Computed values

compound; space group; system; functional; defect formation enthalpy ΔH_f [eV]
tetragonal Ni9MgGe2; #123; neutral Ge-site vacancy, vs. pure elements, 48 atoms/cell; DFT (PBEsol); 3.4